| formula | case | method | remark | thermochemical onset at 0 K [eV] |
|---|---|---|---|---|
| I-atom loss on electron ionization of gaseous MgI2 (products: MgI⁺ + I + 2 e⁻) | - | PBE0-D3(BJ)//ωB97X-D3(BJ) | not checked against measurements | 10.83 |
| dissociative electron attachment to gas-phase MoOF yielding MoO⁻ + F | - | B2GP-PLYP-D3(BJ)//ωB97X-D3(BJ) | not checked against measurements; a ground state's spin is unsure | 5.00 |
| Cl-atom loss on electron ionization of gaseous BCl3 (products: BCl2⁺ + Cl + 2 e⁻) | - | PBE0-D3(BJ)//ωB97X-D3(BJ) | not checked against measurements | 12.46 |
| dissociative electron attachment to gas-phase NHCl2 yielding NHCl⁻ + Cl | - | PBE0-D3(BJ)//ωB97X-D3(BJ) | not checked against measurements | 0.89 |
| the gas-phase dissociative electron attachment e⁻ + InMe3(py) → InMe3⁻ + pyridine | py: pyridine | ωB97M-V//ωB97X-D3(BJ) | not checked against measurements | 0.52 |
| gas-phase dissociative ionization e⁻ + InCpMe → InMe + Cp⁺ + 2 e⁻ | - | PBE0-D3(BJ)//ωB97X-D3(BJ) | not checked against measurements | 9.45 |
| gas-phase dissociative ionization e⁻ + InMe(NH3) → InMe⁺ + NH3 + 2 e⁻ | - | ωB97M-V//ωB97X-D3(BJ) | not checked against measurements | 7.73 |
| gas-phase dissociative electron attachment e⁻ + MoCpBr → MoCp + Br⁻ | - | r2SCAN-D4//ωB97X-D3(BJ) | not checked against measurements | 1.35 |
| capture of a free electron by vapor-phase Al(NCO)3 with dissociation to Al(NCO)2⁻ + NCO | - | CCSD(T)//ωB97X-D3(BJ) | not checked against measurements | 2.87 |
| gas-phase dissociative electron attachment e⁻ + c-Si5H10 → H9Si5⁻ (SMILES [SiH]1[SiH2][SiH2][SiH2][SiH2]1) + H | parent molecule: cyclopentasilane | r2SCAN-D4//ωB97X-D3(BJ) | not checked against measurements | 1.15 |
| electron-induced dipolar dissociation of gaseous SnOI into O⁻ and SnI⁺ | - | CCSD(T)//ωB97X-D3(BJ) | not checked against measurements | 8.91 |
| gas-phase dissociative electron attachment e⁻ + Ni(allyl) → Ni⁻ + allyl | - | CCSD(T)//ωB97X-D3(BJ) | not checked against measurements | 1.13 |